With r2SCAN meta-GGA, we obtain for orthorhombic intermetallic CoPdPt [Cmcm] a modulus of rigidity (G) of 78.1 GPa, a modulus of elasticity of 209 GPa, a Poisson coefficient of 0.34, a density of 14.4 g cm⁻³, a bulk modulus of 213 GPa and a universal anisotropy factor A_U of 0.83. Calculations on rhombohedral Ge3PSc8Te4 [R-3m] with r2SCAN meta-GGA yield a modulus of rigidity (G) of 49.5 GPa, a modulus of elasticity of 122 GPa, a Poisson coefficient of 0.23, a density of 5.05 g cm⁻³, a bulk modulus of 75.1 GPa and a universal anisotropy factor A_U of 0.36.